{"formula": "monoclinic Ge2Sb4STe7", "sg": "No. 8", "case": "neutral Sb vacancy (site 2 of 4), 42-atom supercell, elemental reference states", "xc": "PET-MAD-S 1.6 (machine-learned potential)", "remark": "doubtful: it includes the strain energy of another functional's geometry", "defect formation energy [eV]": 0.97}